[PET-OMAD-S (machine-learned potential)] Bi4Se4I3Br (space group Pm) (remark: doubtful: the cell and its end members may not have kept one structure): enthalpy of mixing ΔH_mix from the Pnma end members BiSeI and BiSeBr = 1.978 meV/atom